| crystal | space group | case | method | remark | result |
|---|---|---|---|---|---|
| OSG network (SiCOH) of composition Si27C18O45H54 with 1.5 silicon atoms per CH3 group | - | one Xe atom, at one cell's bottleneck, centred 2.39 Å from the nearest atom of the undisturbed glass, closest contact Xe to H 2.91 Å | rev-vdW-DF2 on r2SCAN+rVV10 geometries | not checked against measurements; the glass is a bond-switching model | energy barrier for permeation from the gas phase to the highest saddle point on the most favourable path through the glass 0.51 eV; diffusion energy barrier ΔE_diff (top of the easiest pathway through the glass, with the lowest-energy site as zero) 0.69 eV |
| isolated Bi atom on a suspended pristine 1H-MoS2 monolayer | - | at the transition state for passing through | r2SCAN+rVV10 | - | deformation energy of the sheet 8.84 eV |
| a-SiO2 with a surface OH coverage of 4.1 per nm² | - | tricarbonyl(cycloheptatriene)molybdenum adsorbed on a full inhibitor layer of butylphosphonic acid (bound by BuPO3H2 + OH* → PC4H10O3* + H2O; 3.4 per nm²), less one molecule per cell,, 1.45 nm² cell | r2SCAN+rVV10 | one patch of a glass that a learned potential made; the slab has a lower form | closest approach of the molecule's H to any inhibitor O atom 2.22 Å; z(Mo, precursor) − z(top heavy atom, undisturbed layer) -2.1 Å; net molecular charge in the adsorbed state (Bader partitioning) 0.00 e |
| 4H-SiC (space group P6₃mc) in which Al replaces 6.25% of the C atoms (3.0×10²¹ cm⁻³) | - | periodic array of neutral dopants, site beside 4 Si (hexagonal), at the undoped r2SCAN lattice, site symmetry 3m, no spin-orbit coupling | r2SCAN meta-GGA | not checked against measurements; another form is close in energy, and other methods may prefer it | computed mean energy of the lowest minority-spin impurity band in the gap (above the valence band edge) 0.49 eV; computed bottom of the lowest minority-spin impurity band in the gap (above the valence band edge) -0.18 eV; computed top of the lowest minority-spin impurity band in the gap (above the valence band edge) 1.07 eV; occupied fraction of the lowest minority-spin defect band inside the band gap 100 %; share on Al of the lowest minority-spin impurity band in the gap 20 %; proportion of the lowest in-gap impurity band localised on the neighbours of Al (minority spin) 35 % |
| rutile-type TiO2–GeO2 superlattice with (001) interfaces | - | 2 and 1 cation planes in turn, stress-free, space group P21/c | r2SCAN+rVV10 | not checked against measurements | average length of the bonds to titanium 1.954 Å; d_min of Ti bonds 1.929 Å; ECoN(Ti) 6; max. Ti displacement from ideal site 0.03 Å; average length of the bonds to germanium 1.894 Å; d_min of Ge bonds 1.882 Å |
| gaseous SiMe3(SMe) | - | name: (methanethiolato)trimethylsilane | PBE0-D3(BJ)//ωB97X-D3(BJ) | not checked against measurements | VIE 8.47 eV; IE_ad 8.19 eV |
| aqueous oxidation of the Si-Si bond of Si(GeH3)2(OH)-SiH3 (a cluster model of SiGe) by peracetic acid | - | 3 further explicit waters, etchant at 1 mol/L, multistep oxidation | r2SCAN-D4/SMD//B3LYP-D4 | this method missed its lab check; the change with temperature is unreliable | log₁₀(k_TST/s⁻¹) per bond (80 °C, [etchant] = 1 M) 1.4 |
| gas-phase dissociation ZrCp(NH2) → ZrCp + NH2 | - | - | CCSD(T)//ωB97X-D3(BJ) | not checked against measurements; a ground state's spin is unsure | energy required to break the bond at T = 0 K 4.50 eV |
| gaseous Mo(MeCp)(CO)2 | - | name: dicarbonyl(methylcyclopentadienyl)molybdenum | ωB97X-D3(BJ) | - | zero-point energy correction 3.526 eV |
| MgF2(110) | - | reaction Mg* + 2 F* + 2 SiH4(g) → Mg vacancy + MgH2(g) + 2 SiH3F(g) at a top Mg atom (originally bonded to 5 F), 1.58 nm² cell | r2SCAN+rVV10 | this method missed its lab check on which materials etch | net reaction energy per atom removed 7.38 eV |
| bare (0001) surface of α-Al2O3 | - | surface Al atom (bonded to 3 O; level with the surface's top heavy atom; one of 7 alike) | r2SCAN on r2SCAN+rVV10 geometries | - | initial-state Bader charge of Al (no core hole) 2.45 e; Al Bader charge (core-hole state, incl. hole charge) 2.88 e |
| Ru(0001) (clean) | - | band of the antisymmetric Ru-O stretch of O bonded to C and three Ru (mixed with the skeletal bend at Ru bonded to O and 9 Ru; 2 modes per cell) at the reacting site before the step OMe* + H* → MeOH (earlier: MeOH dissociates at a bond to H), 1.0 nm² cell | r2SCAN+rVV10 | not checked against measurements | integrated IR absorption intensity per cell, polarised along the surface normal 0.2 km/mol |
| gaseous Ru(CO)4(PMe3) | - | name: tetracarbonyl(trimethylphosphine)ruthenium | binary-encounter-Bethe (BEB) theory on Hartree-Fock orbitals with an ωB97M-V threshold | not checked against measurements; Hartree-Fock's electronic state may differ from DFT's | σ_max (total electron-impact ionization) 26.8 Å²; peak position of the electron-impact ionization cross section 84 eV |
| cubic Au (gold) | Fm-3m, No. 225 | free-standing (111) nanofilm (thickness 3.1 nm), 13 atomic layers, 300 K, current along [10-1], by projection on atomic spheres | r2SCAN meta-GGA | - | ballistic conductance projected onto layer 1 from the top, normalized to the total 8.2 %; ballistic conductance projected onto layer 2 from the top, normalized to the total 7.5 %; ballistic conductance projected onto layer 3 from the top, normalized to the total 7.6 %; ballistic conductance projected onto layer 4 from the top, normalized to the total 7.6 %; ballistic conductance projected onto layer 5 from the top, normalized to the total 7.6 %; ballistic conductance projected onto layer 6 from the top, normalized to the total 7.6 % |
| gaseous SnMe3(O2CH)⁺ | - | doublet, cation of: (formato)trimethyltin | ωB97X-D3(BJ) | - | minimum Sn–C distance between central atom and ligand 2.092 Å; longest centre–ligand distance r_max(Sn–C) 2.582 Å; minimum Sn–O distance between central atom and ligand 2.123 Å; longest centre–ligand distance r_max(Sn–O) 2.177 Å; smallest C–Sn–C bond angle 92 degrees; maximum C–Sn–C valence angle 138 degrees |
| cubic Pt (platinum) | Fm-3m, No. 225 | free-standing (111) nanofilm (thickness 1.81 nm), 8 atomic layers, 300 K, current along [10-1] | RPBE on rescaled PBEsol geometries | not checked against measurements | G_ball/W (ΔEF = -0.2 eV) 42.3 G₀/nm; G_ball/W (ΔEF = -0.1 eV) 44.8 G₀/nm; G_ball/W (ΔEF = +0.1 eV) 36.3 G₀/nm; G_ball/W (ΔEF = +0.2 eV) 29.4 G₀/nm |
| gas-phase dissociative ionization e⁻ + MoCp2Cl2 → MoCpCl2⁺ + Cp + 2 e⁻ | - | - | ωB97M-V//ωB97X-D3(BJ) | not checked against measurements | reaction threshold energy from thermochemistry at 0 K 9.89 eV |
| a-InGaZnO4 (cooling rate 3 K/ps) | - | Zn atom (bonded to 4 O; 2.37 Å from the defect) at interstitial H (charge +1; as a hydroxyl; nearest metals Zn at 2.4 Å, Zn at 2.4 Å, In at 2.6 Å, Zn at 2.7 Å and In at 2.9 Å) | r2SCAN meta-GGA | not checked against measurements; a learned potential made the glass; without the cell's charged background, about 0.2 eV higher per unit of positive charge; with the core hole its sign may differ | initial-state Zn 1s core-level binding energy shift relative to the Zn average in the defect-free film -0.43 eV; initial-state contribution to the Zn 1s binding energy shift, referenced to the same atom with no defect present 0.20 eV |
| hexagonal YAuSi | P6_3/mmc, No. 194 | r2SCAN structure | r2SCAN + spin-orbit coupling | - | Sharvin conductance per unit area through the (0001) plane 0.372 ×10¹⁵ S/m²; Sharvin conductance per unit area through the (10-10) plane 0.362 ×10¹⁵ S/m²; Sharvin conductance per unit area through the (11-20) plane 0.353 ×10¹⁵ S/m²; Sharvin conductance per unit area through the (10-11) plane 0.370 ×10¹⁵ S/m² |
| gas-phase ion-pair formation e⁻ + PMe2(OSiMe3) → PMe2⁺ + OSiMe3⁻ + e⁻ | - | - | r2SCAN-D4//ωB97X-D3(BJ) | not checked against measurements | reaction threshold energy from thermochemistry at 0 K 9.27 eV |
| gaseous B(OMe) | - | name: methoxoboron | ωB97M-V//ωB97X-D3(BJ) | not checked against measurements | VIE 9.39 eV; IE_ad 9.06 eV |
| bare Cu(111) slab | - | tetrakis(dimethylamido)hafnium adsorbed on a full inhibitor layer of 2,2,6,6-tetramethyl-3,5-heptanedione (enol) (bound by Hthd → C11H19O2* + ½ H2; 1.3 per nm²), 1.48 nm² cell, gas at 10 Pa | transition-state theory on optB88-vdW//r2SCAN+rVV10 | not checked against measurements; the inhibitors move aside, over an unknown barrier; with estimated vibrations | common logarithm of the fraction of sites occupied by the intact molecule at equilibrium at 250 °C, disregarding reactions -3.6 |
| dissociative ionization of gas-phase CFCl by electron impact to give CF⁺ + Cl + 2e⁻ | - | - | ωB97M-V//ωB97X-D3(BJ) | - | reaction threshold energy from thermochemistry at 0 K 12.57 eV |
| clean Si(001)-2×1 with −3.0% in-plane biaxial strain | - | reaction Al (adatom) + Si (top layer) → Al (top layer) + Si (adatom) (an adatom's exchange into the top layer), 2.22 nm² cell | r2SCAN+rVV10 | - | zero-point correction to ΔE_rxn 0.00 eV |
| freestanding Hf0.5Zr0.5O2 membrane with (001) faces and 6 cation layers, derived from the polar oIII polymorph (Pca2_1) | - | polar axis c, Hf and Zr in alternate planes, with 2 × (F⁻ added on the positive face and O replaced by F on the negative face) per 26 Å² cell, faces named by its polarization as cut | PBEsol on r2SCAN+rVV10 geometries | not checked against measurements | energy of the parent bulk crystal relative to the bulk monoclinic (P21/c) phase 55.8 meV per cation |
| bare TiN(100) | - | Br atom (bonded to Hf, and to Ti of the surface; one of 4 alike) of intact adsorbed HfBr4, coverage 0.86 per nm² | RPBE ΔSCF on r2SCAN+rVV10 geometries | not checked against measurements | Br 3d5/2 XPS chemical shift referenced to Br bonded to Hf in the free HfBr4 molecule after addition of the adsorbate-free surface's work function -3.56 eV |
| otherwise clean Si(001)-2×1 with one Ge atom substituted at the nearest equivalent top-layer site that is not bonded to the site | - | reaction PH2* → PH* + H* (decomposition of an adsorbed fragment; the group's H moves to a surface Si atom that is two bonds from its site, and its P atom bonds to a surface Ge atom that is two bonds from its site) at the two atoms of one dimer (Si-PH2 and Si-H), 2.36 nm² cell | r2SCAN+rVV10 | this method missed its lab check on barriers; a bare dimer is flat rather than buckled in some state; a spin crossing wasn't calculated | activation energy Ea 0.86 eV |
| hexagonal YRh3Si2 | P6/mmm, No. 191 | r2SCAN structure | PBEsol + Boltzmann transport with a constant relaxation time | the same calculation in r2SCAN missed its lab check on Hall coefficients for a constant mean free path; so anisotropic that a polycrystal's value can lie far from the mean | ordinary low-field Hall coefficient RH for B ∥ a at 295 K (negative for electrons) 0.677 ×10⁻¹⁰ m³/C; ordinary weak-field Hall coefficient at 295 K with the field along the c axis (negative for electron-like carriers) -6.64 ×10⁻¹⁰ m³/C; direction-averaged ordinary low-field Hall coefficient RH at 295 K (negative for electrons) -1.76 ×10⁻¹⁰ m³/C |
| gas-phase dissociative ionization e⁻ + IrCp(OH2) → Ir(OH2) + Cp⁺ + 2 e⁻ | - | - | B2GP-PLYP-D3(BJ)//ωB97X-D3(BJ) | not checked against measurements; includes a large, rough spin-orbit shift; a ground state's spin is unsure | reaction threshold energy from thermochemistry at 0 K 11.83 eV |
| a-InGaZnO (In:Ga:Zn = 1:3:6) | - | O atom (bonded to 2 Ga and 1 Zn; 2.63 Å from the defect) at an O vacancy holding one H (charge -1; as H on metal; the missing O was bonded to 2 Ga and 2 Zn; nearest metals Ga at 1.8 Å, Ga at 2.2 Å, Zn at 2.4 Å, Zn at 2.6 Å and Zn at 2.9 Å) | r2SCAN meta-GGA | not checked against measurements; a learned potential made the glass; metals trap two of the electrons, and in HSE06 such forms are almost never as stable as charge +1; without the cell's charged background, about 0.2 eV higher per unit of positive charge; with the core hole its sign may differ | initial-state O 1s core-level binding energy shift relative to the O average in the defect-free film 0.22 eV; initial-state contribution to the O 1s binding energy shift, referenced to the same atom with no defect present 0.25 eV |
| dissociative electron ionisation of an isolated SiFCl3 molecule giving neutral SiFCl2, Cl⁺ and 2 outgoing electrons | - | - | ωB97M-V//ωB97X-D3(BJ) | not checked against measurements | reaction threshold energy from thermochemistry at 0 K 17.86 eV |
| gas-phase dissociative ionization e⁻ + BHMe → BMe⁺ + H + 2 e⁻ | - | - | B2GP-PLYP-D3(BJ)//ωB97X-D3(BJ) | not checked against measurements | reaction threshold energy from thermochemistry at 0 K 11.81 eV |